Simulation summary

Crystal; Symmetry; System; Theory; Remark; Result
RhCl(PF3)2* dissociation into RhCl(PF3)* and PF3* on O-precovered Rh(211) (7.9 O/nm²); -; simulation cell of 1.78 nm² in the surface plane; r2SCAN+rVV10//rev-vdW-DF2; "the same calculation in rev-vdW-DF2 missed its lab check on clean surfaces' barriers; the barrier may be far too high, as the path may not begin at the reactant's lowest pose; the layer rearranges into a higher form than its reference, and a lower one may exist; the slab's lower magnetic state isn't used"; ETS − E(gas-phase reactant) -2.95 eV
amorphous InZnO_x (In/Zn = 2/1); -; "O atom (bonded to 2 In and 1 Zn; 2.27 Å from the defect) at interstitial H (charge +1; as a hydroxyl; nearest metals In at 2.6 Å, In at 2.6 Å, In at 2.6 Å, In at 2.7 Å and Zn at 2.8 Å)"; r²SCAN; "not checked against measurements; a learned potential made the glass; includes a lasting rearrangement of the glass; without the cell's charged background, about 0.2 eV higher per unit of positive charge; with the core hole its sign may differ"; "O 1s binding energy shift in the initial-state approximation, relative to the O mean in the pristine film 0.23 eV; O 1s binding energy shift without final-state effects, relative to the same atom in the absence of the defect 0.11 eV"
SiO2 on (110)-oriented Si; -; "Si atom (bonded to 1 H at 1.59 Å and 3 Si at 2.34 Å; bonded to the added H; 9.0 Å into the Si from the interface) at interstitial H (charge +1; 7.8 Å into the Si from the interface) in a stack"; HSE06 ΔSCF; "atoms' shifts narrowly missed their lab check; one small model of the interface; the frozen core made Si's shifts 12% too large in test molecules"; Si 2p core-level shift (CLS) referenced to the same atom in the defect-free cell 1.13 eV
clean Cu2O(111) surface; -; "C atom (in C3H7Cl2Si; bonded to 3 H and C) of reacted Si(nPr)Cl3 (split into C3H7Cl2Si (on Cu and O) and Cl (on Cu)), adsorbed at a surface density of 0.81 × 10¹⁴ per cm²"; r2SCAN ΔSCF on r2SCAN+rVV10 geometries; "its lab check passed, but had no case like this; another termination may be more stable; the surface is metastable, as it has a lower form; includes a rearrangement of the slab; other products may be lower"; EB(C 1s) (adsorbate-free surface E_vac = 0, calibrated to one experimental line) 289.71 eV
surface step RhCl3* → RhCl2* + Cl* on the Si-terminated (011) facet of MnP-structured RhSi (axis convention b < a < c) at 12.6 Si/nm² precoverage; -; simulation cell of 1.58 nm² in the surface plane; optB88-vdW//rev-vdW-DF2; "the same calculation in rev-vdW-DF2 missed its lab check on clean surfaces' barriers; the surface itself rearranges; the layer rearranges into a higher form than its reference, and a lower one may exist; the search may have missed a lower arrangement of the layer; only an estimate, as no saddle converged; the clean surface's value is doubtful"; transition-state destabilisation relative to the clean surface, both energies referenced to the gas (positive = less stable) -1.15 eV
(101)-oriented alpha-cristobalite SiO2 with a silanol number of 4.9 OH/nm2 (all single silanols); -; "reaction O-InMe2* + glycol → O-InMe(OCH2CH2OH)* + CH4 (co-reactant's ligand exchange; following O-H* + InMe3 → O-InMe2* + CH4; the grafted In is bonded to one O and one OH of the surface), periodic cell with a 1.63 nm² cross section"; r2SCAN+rVV10; -; "ZPVE correction to ΔE‡ referenced to the adsorbed reactants -0.12 eV; ΔE_ZPE of the TS, referenced to infinitely separated reactants -0.11 eV; ZPE correction to the reaction energy from separated reactants to separated products -0.10 eV"
rutile GeO2; #136; vanadium dopant on a germanium site, charge 0, spin 1/2, about D2h symmetry, nucleus: O with 2 Ge at 1.87 to 1.90 Å and 1 V at 1.91 Å, 1.91 Å from the atom with the most spin, mean of 4 alike; PBEsol on HSE06 geometries; -; "a_iso(¹⁷O) 5.71 MHz; A_dip(¹⁷O) (A∥ = A_iso + 2A_dip) 2.60 MHz; e²qQ/h for ¹⁷O 4.60 MHz; Voronoi spin population of the atom 0.002 electrons"
hexagonal GaN; -; (As_N–As_N) defect complex, net magnetization 0 μB (q = +2), 1 μB (q = +1); DD-r2SCAN; such values missed their lab check; "Eem for electron capture at q = +2 (vertical, if radiative) 1.42 eV; vertical electron photoionization energy of the defect in charge state +1 3.28 eV; vertical emission energy for recombination of a valence band hole with the defect in charge state +1 0.41 eV; vertical hole photoionization energy of the defect in charge state +2 2.27 eV"
rupture of the Si-N bond between Si(NH2)2 and NH in ring Si(NH2)2NH(SiH2NH)3 (cluster model of silicon nitride) by HF with H3O⁺ in water; -; explicit solvation by 3 extra waters, 1 molar etchant in preassociated form, associative channel, distinct from the lowest channel identified; ωB97M-V/SMD//B3LYP-D4; "this method missed its lab check; the vibrations don't confirm a saddle; ωB97M-V's Si-N barriers are far below those from measured etch rates"; activation free energy at 25 °C (largest rise from the reactants or any earlier minimum) 60.1 kJ mol⁻¹
vitreous As2Se3; -; reaction Se-Se + H2O → Se-OH + H-Se of one molecule with one Se-Se bond, representative 2.37 Å Se–Se bond, attacked Se with 1 Se + 1 As neighbours, leaving Se with 1 Se + 1 As at 101° to the bond; transition-state theory on r2SCAN+rVV10; "not checked against measurements; a learned potential made the glass; may be several orders of magnitude too high; no tunnelling or back reaction"; "log10 of the rate constant in s⁻¹ from the pre-reaction complex at 25 °C -14.7; log10 of the number of reactions per bond per second at 25 °C when equilibrated with the gas at 1 bar -17.9"
OH-terminated α-Al2O3(0001) with a bridging-OH coverage of 15.3 per nm²; -; "reaction O-H* + O-Hf(OH)3* → (O)2Hf(OH)2* + H2O (condensation; following O-H* + HfCl4 → O-HfCl3* + HCl and then O-HfCl3* + H2O → O-HfCl2(OH)* + HCl and then O-HfCl2(OH)* + H2O → O-HfCl(OH)2* + HCl and then O-HfCl(OH)2* + H2O → O-Hf(OH)3* + HCl; the grafted Hf is bonded to one O and two OH of the surface), 1.37 nm² slab cell"; ωB97M-V//r2SCAN+rVV10; not checked against measurements; best-site reaction energy, products separated 1.11 eV
ferroelectric orthorhombic (Pca2_1) Hf0.5Zr0.5O2(111) sandwiched between short-circuited Rh(111) electrodes; -; 6 cation planes thick, ordered alloy, fcc Rh strained to fit the film, abrupt single-domain model, polarization counted from cubic fluorite, with 1/2 H added for each outermost cation at its top interface, polarized away from the top interface; PBEsol with a finer k-mesh on r2SCAN+rVV10 geometries; the same calculation in HSE06 missed its lab check; "electron barrier height for polarization directed away from the interface 1.89 eV; electron barrier height for polarization directed toward the interface 1.91 eV; p-type SBH (polarization away from the interface) 2.12 eV; hole Schottky barrier height with polarization pointing toward the interface 2.11 eV"
zinc-blende GaP; -; (Te_P–H_i) defect complex, charge +1, spin 1/2, about Cs symmetry, nucleus: H with 1 P at 1.50 Å, part of the defect, 4.13 Å from the atom with the most spin; PBEsol on HSE06 geometries; this charge is never the stable one; "isotropic ¹H HFCC a_iso 327 MHz; ¹H anisotropic hyperfine constant b (A∥ = a + 2b) 1.42 MHz; Voronoi spin population of the atom 0.179 electrons"
cubic GaAs; -; Ti_i center, net magnetization 2 μB (q = +2), 3 μB (q = +1); r²SCAN; such values missed their lab check; "PL band width W(0 K) for electron capture by the +2 state 0.11 eV; emission bandwidth at 0 K for hole capture by a center of charge +1 0.10 eV"
vitreous Al2SiO5; -; reaction Al-O + NH3 → Al-NH2 + H-O of one molecule with one Al-O bond, one representative scissile bond (1.8 Å), attacked Al centre bound to 4 O, leaving-group O bound to 1 Si and 2 Al at 92° and 138° to the scissile bond; rev-vdW-DF2 on r2SCAN+rVV10 geometries; "not checked against measurements; a learned potential made the glass; other bonds change too; the search is unsure in glasses with a metal"; energy of the unreacted molecule adjacent to the bond vs. the isolated molecule and guest-free glass -0.04 eV
gas-phase dissociative ionization e⁻ + SeMe(OtBu) → SeMe + OtBu⁺ (rearranged) + 2 e⁻; -; -; PBE0-D3(BJ)//ωB97X-D3(BJ); not checked against measurements; thermodynamic threshold (T = 0 K) 8.09 eV
AlMe2(OiPr) adsorbed on bare Cu(100); -; coverage 0.99 per nm², intact; r2SCAN+rVV10; -; "shortest Al-Cu bond length between adsorbate and surface 2.50 Å; shortest C-Cu bond length between adsorbate and surface 2.38 Å; shortest O-Cu bond length between adsorbate and surface 2.12 Å; largest Δr(Al–O) upon adsorption 0.123 Å; largest Δr(Al–C) upon adsorption 0.072 Å; largest Δr(C–O) upon adsorption 0.034 Å"
ordered Hf0.5Zr0.5O2; #7; (W_Hf–H_i) defect complex, polar orthorhombic phase, Hf and Zr in alternate (001) planes, charge +1, spin 1, about C1 symmetry, nucleus: Hf with 7 O at 2.04 to 2.26 Å, 3.48 Å from the atom with the most spin; PBEsol on HSE06 geometries; "hardly checked against measurements for such a metal; the isotropic part lacks core polarization"; "isotropic hyperfine coupling constant of ¹⁷⁷Hf 7.16 MHz; axial part (A∥ − A_iso)/2 of the ¹⁷⁷Hf hyperfine tensor 0.39 MHz"
amorphous In-Ga-Zn oxide (In:Ga:Zn = 3:2:1); -; "O atom (bonded to 2 In and 1 Ga; 3.08 Å from the defect) at an O vacancy (charge +2; the missing O was bonded to 3 In and 1 Ga; nearest metals In at 2.3 Å, In at 2.4 Å, Ga at 2.4 Å, In at 2.5 Å and Ga at 3.7 Å)"; r²SCAN; "not checked against measurements; a learned potential made the glass; without the cell's charged background, about 0.2 eV higher per unit of positive charge; with the core hole its sign may differ"; "O 1s binding energy shift in the initial-state approximation, relative to the O mean in the pristine film -0.62 eV; O 1s binding energy shift without final-state effects, relative to the same atom in the absence of the defect 0.00 eV"
H3PO4-assisted Si(NHSiH3)2(NH2)-NHSiH3 + H2O reaction (aqueous Si–N cleavage, silicon nitride cluster model); -; extra explicit waters: 3, etchant: 1 M, mechanism: associative; ωB97M-V/SMD//B3LYP-D4; "this method missed its lab check; another of the molecules may react from a side branch more easily; ωB97M-V's Si-N barriers are far below those from measured etch rates"; "activation free energy at 25 °C (largest rise from the reactants or any earlier minimum) 33.0 kJ mol⁻¹; per-bond log10 TST rate (rate in s⁻¹) for 1 M etchant at T = 25 °C 7.0"
SiH2I2 adsorbed on fluorinated rutile TiO2(110), with 5.2 terminal F and 5.2 bridging F per nm²; -; coverage 0.87 per nm², intact; rev-vdW-DF2//r2SCAN+rVV10; "not checked against measurements; the gap nearly closes, so it's sensitive to the cell and method; depends on the slab's thickness; the surface is metastable, as it has a lower form; at best metastable, as a reacted form is lower in r2SCAN+rVV10"; adsorption energy E_ads (negative = exothermic) -0.36 eV
4H-SiC; #186; (As_Si–B_C) defect complex, 4H polytype, charge +1, spin 1/2, on the quasi-cubic site of C and the quasi-cubic site of Si, about C1 symmetry, nucleus: Si with 3 C at 1.87 to 1.91 Å and 1 B at 1.98 Å, 1.98 Å from the atom with the most spin; r2SCAN on HSE06 geometries; "probably depends on the cell's size; the isotropic part lacks core polarization"; "²⁹Si a_iso 2.86 MHz; anisotropic part b of the silicon-29 hyperfine interaction (where A∥ = a + 2b) -9.57 MHz"
Cl-terminated Si0.5Ge0.5(100)-(2×1) (one Cl per dimer atom); -; one impact of a neutral 15 eV Ar atom, normal incidence (polar angle 0°), impact parameter 0.1 Å to the highest atom (Cl), 0.10 Å to Cl 2.0 Å above the top and 0.75 Å to Ge at the top, slab temperature 0 K; r2SCAN molecular dynamics; one trajectory, not a mean; "largest depth attained by Ar along the inward normal from the uppermost host atom (negative above it) -3.38 Å; projectile–Cl distance of closest approach 1.75 Å; maximum recoil energy of any Si target atom 1.01 eV; maximum recoil energy of any Ge target atom 8.45 eV; maximum recoil energy of any Cl target atom 5.34 eV"
monoclinic ZrO2; #14; (C_O–Ta_Zr) defect complex, charge 0, spin 1/2, on the O site with 4 Zr at a mean 2.21 Å, about C1 symmetry, nucleus: O with 3 Zr at 2.15 to 2.28 Å and 1 Ta at 2.21 Å, 2.54 Å from the atom with the most spin; r2SCAN on HSE06 geometries; this charge is never the stable one; "e²qQ/h for ¹⁷O -1.56 MHz; Voronoi spin population of the atom 0.058 electrons"